Computed values

Crystal  Symmetry  System  Method  Magnetic moment [μ_B/atom]
L12 NiFe₃ (111) surface  Pm3̄m, cubic  4.1-Å-thick slab  GGA-PBE  2.23
ZnMnTe₂  Pnnm, orthorhombic  -  LDA  0.70
AlFeCo₂ (110) surface  P4/mmm, tetragonal  8.1-Å-thick slab  rVV10  1.22
corundum-type V2O3  R-3c  -  AM05  0.44